{"formula": "β-ZrF4(-111)", "case": "ligand transfer F* + SiCl2(CH3)2 → Cl* + SiFCl(CH3)2, which hands Cl to a top Zr atom (originally bonded to 6 F), 1.80 nm² cell", "xc": "r²SCAN+rVV10", "Cl-Zr distance at the transition state (a bond that the reaction forms) [Å]": 2.50, "Si-F distance at the transition state (a bond that the reaction forms) [Å]": 1.83, "Si-Cl distance at the transition state (a bond that the reaction breaks) [Å]": 2.55, "F-Zr distance at the transition state (a bond that the reaction breaks) [Å]": 2.12, "lower bound on the transition state's imaginary frequency [cm-1]": 114}